DFT results

gas-phase reaction PH2(OiPr) → PH2(OH) + propene by CCSD(T)//PBE0-D3(BJ) (remark: not checked against measurements) => single-step barrier height in enthalpy at 298 K 250.0 kJ/mol
gas-phase reaction RhCp(CO)2 → Rh(CO)2 + Cp by RPBE//PBE0-D3(BJ) (remark: not checked against measurements) => heat of reaction, ΔH, at 298 K 302.3 kJ/mol